| crystal | symmetry | method | remark | electron effective mass m* [m_0] |
|---|---|---|---|---|
| InAl2P2As | No. 119 | LDA | doubtful | 0.33 |